DFT results

* trigonal BaTaRhO$_6$ (space group #149), (11-20) surface plane, 7.9 Å thick: HSE06 hybrid DFT CBM depth below vacuum 5.41 eV
* monoclinic Bi$_2$Te$_2$Se (space group #11), (100) surface plane, 12.3 Å thick: optB86b-vdW CBM depth below vacuum 4.72 eV
* rhombohedral Sr$_2$SeBr$_2$ (space group #166), 2D sheet, 3-layer: r2SCAN meta-GGA CBM depth below vacuum 3.06 eV
* rhombohedral strontium nitride hydride (Sr$_2$NH) (space group #166), (11-20) surface plane, 13.2 Å thick: r2SCAN meta-GGA CBM depth below vacuum 1.24 eV